Simulation summary

- hydroxylated (-111) surface of monoclinic HfO2 with terminal and bridging OH coverages of 2.3 and 2.3 nm⁻², respectively, reaction O-H* + Ru(tmm)(CO)3 → O-Ru(CO)3(tmm·H)* (Ru(tmm)(CO)3 = tricarbonyl(trimethylenemethane)ruthenium), slab cell with a surface area of 1.31 nm²: HSE06-D3(BJ)//r²SCAN+rVV10 (remark: not checked against measurements; includes a surface proton's move; the reference surface relaxed to a lower form; the surface rearranged as it relaxed) ΔE, separated reactants → adsorbed products -0.61 eV